FeAlGe$_{2}$ in R-3m, #166 | DFT-r2SCAN | atomic volume: 19 Å³/atom
HfTiSbSe$_{6}$ in C2/m, #12 | r2SCAN+rVV10 | ρ$_{calc}$: 5.95 g/cc | energy above the convex hull of competing phases: 37 meV/atom | cohesive energy per atom: 4.40 eV/atom
CaSiO$_{2}$ in P2$_{1}$, #4 | DFT-r2SCAN | magnetization M: 0.0 μ_B/atom
Nowotny–Juza lithium zinc phosphide(111) surface | DFT-r2SCAN (remark: may be polar) | surface energy γ: 0.7 J/m2
SrMo$_{2}$O$_{7}$ in P1, #1 | DFT-r2SCAN | calculated VBM–CBM gap: 2.2 eV
MgHf$_{2}$TaN$_{5}$ in Cm, #8, non-spin-polarized | DFT-r2SCAN | ρ$_{calc}$: 9.13 g/cc | cohesive energy per atom: 6.72 eV/atom
CoPd$_{5}$Ge$_{3}$ in Pmm2, #25 | DFT-r2SCAN | maximum on-site magnetic moment: 1.87 μ_B | saturation magnetisation μ_0M_s: 0.00 T | modulus of the electron spin polarization P(E$_{F}$): 0.00 % | lowest energy among non-FM spin configurations, referenced to FM: -5 meV per magnetic atom
Mg$_{2}$CrWO$_{6}$ in P1, #1 | r2SCAN+U | atomic volume: 10 Å³/atom
K3DyF6 in P63/mmc | DFT-HSE06 (remark: 4f levels left out) | calculated minimum direct energy gap: 6.19 eV | bandgap calculated with spin–orbit coupling (SOC): 6.19 eV
Zr3MoN6 in Ibca | DFT-r2SCAN | atomic volume: 12 Å³/atom
NaCl-type barium monosulfide(100) surface | DFT-r2SCAN | ionization potential (IP): 4.4 eV; vs measured: BaS (cubic, Fm-3m): ionisation energy 4.9 eV (298 K, photoelectric threshold)
CaLa2Fe3C6 in Amm2, double counting: fixed, bands: r2scan, kelvin: 600 | r2SCAN+DMFT at 600 K with a fixed double counting, paramagnetic | DMFT bandgap E$_{g}$ in the PM phase: 0.0 eV | largest long-lived local moment along one axis in paramagnetic DMFT: 0.72 μ_B | largest DMFT instantaneous local moment m$_{inst}$ along the spin quantisation axis: 1.88 μ_B
Ba2MnF7 in P-1 | r2SCAN+U | magnetization M: 0.0 μ_B/atom
SrW$_{2}$O$_{7}$ in P2$_{1}$/c, #14 | DFT-r2SCAN | ΔE$_{f}$: -2.6 eV/atom
Mo2O3 in Ia-3 | r2SCAN+U | maximum on-site magnetic moment: 1.79 μ_B | saturation magnetisation μ_0M_s: 0.00 T
FeNiB in P4/nbm, #125 | DFT-r2SCAN (remark: the magnetic order is undecided) | maximum on-site magnetic moment: 2.39 μ_B | saturation magnetisation μ_0M_s: 1.10 T | modulus of the electron spin polarization P(E$_{F}$): 33 % | lowest energy among non-FM spin configurations, referenced to FM: 3 meV per magnetic atom
silver(III) fluoride(11-20) surface in P6$_{1}$22, #178 | DFT-r2SCAN | surface energy γ: 0.3 J/m2
SrCaGe$_{2}$O$_{6}$ in Pmc2$_{1}$, #26 | DFT-r2SCAN | ρ$_{calc}$: 5.70 g/cc | cohesive energy per atom: 5.28 eV/atom
thallium(I) orthosilicate in P2$_{1}$3, #198 | DFT-r2SCAN | magnetization M: 0.0 μ_B/atom
AcMnN$_{2}$ in I-42d, #122 | DFT-r2SCAN (remark: the crystal is unstable) | energy cost of N$_{2}$ loss: 1.27 eV per molecule
HoCoFeCl$_{7}$ in P-1, #2 | r2SCAN+U+rVV10 | ΔE$_{f}$: -1.7 eV/atom
PtHg(112) surface in P4/n, #85 | DFT-r2SCAN | surface energy γ: 0.9 J/m2
Y2Sc2ZrP3 in P21/c | r2SCAN+rVV10 | ρ$_{calc}$: 4.69 g/cc | energy above the convex hull of competing phases: 61 meV/atom | cohesive energy per atom: 5.56 eV/atom | density of states at the Fermi energy: 0.56 per eV per atom
MnCoIrSi(211) surface in F-43m, #216 | r2SCAN+rVV10 | surface energy γ: 2.7 J/m2
LiAg2VO4 in P2/c | DFT-r2SCAN | atomic volume: 14 Å³/atom
BaCoGaN$_{2}$ in P2$_{1}$/c, #14 | DFT-r2SCAN | magnetization M: 0.4 μ_B/atom
FeInTh$_{2}$AsO$_{5}$ in P2$_{1}$/m, #11 | DFT-r2SCAN | atomic volume: 17 Å³/atom
CaMnFe$_{4}$O$_{8}$ in F-43m, #216 | r2SCAN+U | G: 49 GPa | Young's modulus of elasticity: 132 GPa
La$_{5}$Ta$_{2}$O$_{12}$ in C2/m, #12 | DFT-HSE06 | calculated VBM–CBM gap: 1.7 eV
HfFeCu$_{2}$ in Pmmn, #59 | DFT-r2SCAN | maximum on-site magnetic moment: 2.33 μ_B | saturation magnetisation μ_0M_s: 0.37 T | modulus of the electron spin polarization P(E$_{F}$): 16 % | lowest energy among non-FM spin configurations, referenced to FM: 16 meV per magnetic atom
CoFeF$_{6}$ in P-1, #2 | r2SCAN+U | K$_{0}$: 33 GPa
Fe$_{7}$B$_{3}$ in P6$_{3}$mc, #186, double counting: fixed, bands: r2scan, kelvin: 600 | r2SCAN+DMFT at 600 K with a fixed double counting | relative DMFT spectral weight of the magnetic ions at the poorer gap edge (taken as 0 for no gap or a gap set by a wide band): 0.00 %